r²SCAN gives Cu on the Al site at the (101)[010] symmetric tilt grain boundary in θ-CuAl2 (Al site at 3.5 Å from the GB plane, 1 antisite/0.92 nm²) (remark: not checked against measurements; a lower structure of the clean boundary exists) an energy of the segregated solute minus that of the solute on a substitutional site in bulk CuAl2 of -0.08 eV.